{"formula": "Ti2ZnN", "sg": "R-3m, no. 166", "xc": "PET-MAD-S 1.6 (machine-learned potential)", "formation energy from the elements [eV per atom]": -1.2}
{"formula": "Hf2Ni2SiGe3", "sg": "Amm2, no. 38", "xc": "r2SCAN", "formation energy from the elements [eV per atom]": -0.4}
{"formula": "Hf4Fe3Ir", "sg": "P4/mmm, no. 123", "xc": "PBEsol", "formation energy from the elements [eV per atom]": -0.5}
{"formula": "Cu2Cr3VS8", "sg": "R-3m, no. 166", "xc": "r2SCAN+rVV10", "formation energy from the elements [eV per atom]": -1.0}